DFT results

* gallium(II) selenide (GaSe), ultrathin sheet, same cell size and shape as GaTe: GGA-PBE valence band maximum below the vacuum level 5.69 eV
* In₅GaTe₆, ultrathin sheet: HSE06@PBE valence band maximum below the vacuum level 5.72 eV
* ZnGeCl₆, ultrathin sheet: HSE06@PBE valence band maximum below the vacuum level 8.71 eV
* ZrSnS₄, ultrathin sheet: WC valence band maximum below the vacuum level 6.46 eV
* O₃I, ultrathin sheet: GGA-PBE valence band maximum below the vacuum level 8.09 eV
* Sb2AsPO8, sheet: r²SCAN+D4 (remark: doubtful) valence band maximum below the vacuum level 6.84 eV
* In₆Se₅S, ultrathin sheet, +1% uniaxial strain along the shortest lattice vector: r²SCAN valence band maximum below the vacuum level 6.26 eV
* tin(II) sulfide (SnS), ultrathin sheet: SCAN valence band maximum below the vacuum level 4.59 eV
* SnBiSbTe₄, ultrathin sheet: r²SCAN (remark: doubtful) valence band maximum below the vacuum level 5.19 eV
* WSSe, ultrathin sheet: HSE (remark: doubtful) valence band maximum below the vacuum level 5.46 eV
* germanium monosulfide (GeS), ultrathin sheet, biaxial in-plane strain ε = +1.2%: PBE0@PBE valence band maximum below the vacuum level 5.92 eV
* W2S3Se, sheet: r²SCAN (remark: doubtful) valence band maximum below the vacuum level 5.55 eV
* HfPt3Se8, sheet, +2.4% biaxial strain in its plane: GGA-PBEsol valence band maximum below the vacuum level 5.47 eV
* SnPtS₄, ultrathin sheet: GGA-PBE valence band maximum below the vacuum level 6.11 eV
* ordered Sn₀.₅Ge₀.₅Sb₂Se₄, ultrathin sheet: r²SCAN (remark: doubtful) valence band maximum below the vacuum level 5.81 eV
* WMoO6, sheet: PBEsol+U (remark: doubtful) valence band maximum below the vacuum level 7.89 eV
* BiSbTe3, sheet, +3% biaxial strain in its plane: WC valence band maximum below the vacuum level 5.21 eV
* CdH2O2, sheet: r²SCAN valence band maximum below the vacuum level 4.67 eV
* Hf₂ZrS₆, ultrathin sheet, biaxial in-plane strain ε = -2%: HSE06@PBE valence band maximum below the vacuum level 6.68 eV
* nickel dibromide (NiBr₂), ultrathin sheet: HSE valence band maximum below the vacuum level 7.18 eV
* ordered SnS₀.₅Se₀.₅, ultrathin sheet: SCAN (remark: doubtful) valence band maximum below the vacuum level 4.56 eV
* MgH₂O₂, ultrathin sheet: HSE valence band maximum below the vacuum level 5.76 eV
* ordered ZrS₁.₅Se₀.₅, ultrathin sheet, biaxial in-plane strain ε = +1.6%: HSE valence band maximum below the vacuum level 7.31 eV
* antimony tritelluride (Sb₂Te₃), ultrathin sheet: HSE valence band maximum below the vacuum level 5.12 eV